Computed values

Calculations on Ag2CdGeSe2Te2 in Fmm2 with MACE-MPA-0+D3(BJ) (machine-learned potential) yield a shear modulus (Hill average) of 5.23 GPa, a Young's modulus (Hill average) of 15.09 GPa, a Poisson's ratio (Hill average) of 0.443, a longitudinal speed of sound in a polycrystal of 2.951 km/s, a transverse speed of sound in a polycrystal of 0.944 km/s and an elastic Debye temperature of 104.4 K.
With optB86b-vdW, we obtain for a two-dimensional (2D) nanosheet of Bi2SSe2 in R3m (1 layer) (remark: doubtful) an ionization potential of 6.45 eV.
Calculations on Co2PtPdSi2 in P-4m2 with r2SCAN yield a density of states within about 0.4 eV of the Fermi level of 0.560 states/eV per atom.
With rVV10, we obtain for a two-dimensional (2D) nanosheet of HfPt2S3Se3 in Cm (1 layer) a mean electron effective mass of 0.82 electron masses.
Calculations on a Se-on-I substitution in a sheet of ZrS2I2 (1 in 12) with PET-OMat-S (machine-learned potential) yield a substitution energy of 1.12 eV.
Calculations on an Au-on-Ir substitution in A15 Ti3Ir in Pm-3n (1 in 8) with PBEsol yield a substitution energy of 0.64 eV.
With r²SCAN+rVV10, we obtain for a (11-20)-oriented LaCrAs2 surface in R-3m (6.0 Å film) a net magnetic moment of 0.79 μB per atom.
Calculations on a (001)-oriented AuZn surface in P213 (5.0 Å film) with r²SCAN+SOC (remark: doubtful) yield a density of states within about 0.2 eV of the Fermi level of 0.378 states/eV per atom.